DFT results

Hf2OsSi2 (space group C2/m) was studied in PBEsol, where its mass per unit volume equals 12.27 g/cm^3, its mean NN distance equals 2.505 Å, its lattice parameter a equals 9.866 Å, its unit cell dimension b equals 4.014 Å, its unit-cell parameter c equals 9.361 Å and its lattice parameter β (conventional cell) equals 118.2 degrees.
Within r²SCAN, IrAl8 (space group I4/mmm) is found to have a mass per unit volume of 4.960 g/cm^3, a mean NN distance of 2.706 Å, a lattice parameter a of 8.352 Å, a unit-cell parameter c of 3.916 Å and an average distance from the Al site to its 12 nearest neighbors of 2.787 Å.
HfTi₂Zn₂Al₂ (space group C2/m) was studied in r²SCAN, where its mass per unit volume equals 6.691 g/cm^3, its mean NN distance equals 2.661 Å, its lattice parameter a equals 8.366 Å, its unit cell dimension b equals 5.838 Å, its unit-cell parameter c equals 9.559 Å and its lattice parameter β (conventional cell) equals 102.6 degrees.
Within rev-vdW-DF2, Hf₅S₃Se₆Te (space group P3m1) is found to have a mass per unit volume of 7.194 g/cm^3, a mean NN distance of 2.635 Å, a lattice parameter a of 3.715 Å, a unit-cell parameter c of 30.71 Å and an average distance from the Hf site to its 6 nearest neighbors of 2.656 Å.